monoclinic ordered Cd0.8Hg0.2Te0.2S0.2Se0.6 (space group Pm, no. 6); PBEsol; E_f -0.45 eV per atom